First-principles data

Ca₂IrPdZn intermetallic (Cm) by DFT-PBEsol => computed VBM–CBM gap 0.0 eV
yttrium nickel arsenide (YNiAs) (P6₃/mmc) by DFT-HSE06 => incompressibility 117 GPa
V₄PdZn intermetallic (P4/mmm), in the V₄NiZn lattice by DFT-PBEsol => D(E) averaged from about 0.2 eV below to about 0.2 eV above E_F 0.956 states/eV per atom
SiC2N4 (Pn-3m), at 3 GPa by DFT-HSE06 => volume 20 Å^3/atom
BaCu₂GeS₃Se (P1) by DFT-r2SCAN => lattice parameter along the a axis 6.173 Å, lattice constant b 6.264 Å, cell length c 6.290 Å, D_calc 4.617 g/cm^3, average nearest-neighbor distance 2.383 Å, minimum first-shell coordination distance d_min of S 2.223 Å
ScNi₄Cu intermetallic (F-43m), at 4 gigapascals by WC => D(E) averaged from about 0.2 eV below to about 0.2 eV above E_F 1.024 states/eV per atom
ordered ZnSe₀.₂₅Te₀.₇₅ (Cmmm) by r2SCAN+SOC (remark: doubtful: it includes the strain energy of another functional's geometry) => formation energy from the elements -0.3 eV/atom
MgCdO2 (R3m) by DFT-PBEsol (remark: doubtful: two programs disagree under PBEsol) => lattice contribution to the c-axis thermal conductivity at room temperature 13.83 W/m·K
half-Heusler TiIrAs (F-43m) by DFT-PBEsol (remark: doubtful) => relative permittivity ε_r (electronic contribution, averaged over directions) 18.95, zero-frequency electronic refractive index (directional average) 4.353
Ge3Si2 (R-3m) by CAM-B3LYP => volume 22 Å^3/atom
ordered Zn₀.₅Cd₀.₅At₂ (I-4), superlattice period 1 + 1 by DFT-PBEsol => relative permittivity ε_r (electronic contribution, averaged over directions) 5.778, zero-frequency electronic refractive index (directional average) 2.404, birefringence (n_e − n_o) 0.037
copper lead arsenide (CuPb₂As₃) (Cc) by DFT-r2SCAN => minimum first-shell coordination distance d_min of As 2.361 Å, longest As bond length in the first coordination shell 2.386 Å
francium niobium nitride (FrNbN₂) (Fd-3m) by PET-MAD-S 1.6 (machine-learned potential) => volume 22 Å^3/atom
1T-palladium diselenide, at 20 gigapascals by DFT-PBEsol => softest optical mode frequency at q = 0 (negative if unstable) 129.8 cm-1
Zr₂InC MAX phase by DFT-r2SCAN => D(E) averaged from about 0.2 eV below to about 0.2 eV above E_F 0.259 states/eV per atom
Zr₂CN (I4₁/amd), in the Ti₂CN lattice by DFT-r2SCAN => average nearest-neighbor distance 2.136 Å, average Zr-site bond length (6 nearest neighbors) 2.139 Å